InGaAs2(001) [zincblende (100)]/cubic CdSe(100), lattice match 4 / HSE06 hybrid DFT (remark: not checked against measurements) / valence band offset Ev(film) − Ev(substrate): 0.63 eV / conduction band offset Ec(film) − Ec(substrate): -0.17 eV
CuInS2(110)/Ge(110) / r²SCAN+rVV10 with HSE06 band edges (remark: not checked against measurements) / valence band offset Ev(film) − Ev(substrate): -1.04 eV / conduction band offset Ec(film) − Ec(substrate): -0.52 eV
Cs2PbCl6(111)/SrMg2As2(0001) / r²SCAN+rVV10 with HSE06 band edges / valence band offset Ev(film) − Ev(substrate): -1.25 eV / conduction band offset Ec(film) − Ec(substrate): -0.69 eV
ZnSnP2(110)/GaAs(110) / HSE06 hybrid DFT (remark: not checked against measurements) / valence band offset Ev(film) − Ev(substrate): -0.32 eV / conduction band offset Ec(film) − Ec(substrate): 0.06 eV [measured: the interface of GaAs with ZnSnP2: valence band offset 0.13 eV (GaAs's edge is the higher), conduction band offset 0.03 eV (in size, staggered gaps)]